Calculated properties

formula & symmetry & case & theory & remark & result \\
\hline
BiNbTe5 & #6 & on the lattice of TaNbTe5 & DFT (PBE) & - & density of states N(E) averaged over approximately E$_F$ ± 0.2 eV 0.728 states/eV per atom \\
Li4NbO4 & I4/m & - & DFT (PBE) & doubtful & density of states N(E) averaged over approximately E$_F$ ± 0.2 eV 0.029 states/eV per atom \\
NiPtTi$_2$Si$_4$ & Pm & - & PW91 & - & density of states N(E) averaged over approximately E$_F$ ± 0.2 eV 0.604 states/eV per atom \\
AuLi$_2$Ge & F$\bar{4}$3m & +0.8% strain applied along the [001] axis & DFT (PBE) & - & density of states N(E) averaged over approximately E$_F$ ± 0.2 eV 0.265 states/eV per atom; mean Fermi speed 9.547 10⁵ m/s; strain energy per atom 0.071 meV atom⁻¹; tension-positive uniaxial stress 0.165 GPa \\
Si7C3 & Imm2 & at 8 GPa & DFT-LDA & - & density of states N(E) averaged over approximately E$_F$ ± 0.2 eV 0.224 states/eV per atom \\
SnSSe & P$\bar{6}$m2 & - & DFT (PBEsol) & - & density of states N(E) averaged over approximately E$_F$ ± 0.2 eV 0.417 states/eV per atom \\
Zn$_3$As$_2$ (zinc arsenide) & Pn$\bar{3}$m & - & DFT (PBE) & - & density of states N(E) averaged over approximately E$_F$ ± 0.2 eV 0.184 states/eV per atom \\
MoPAs & Cm & - & r2SCAN meta-GGA & - & density of states N(E) averaged over approximately E$_F$ ± 0.2 eV 0.265 states/eV per atom \\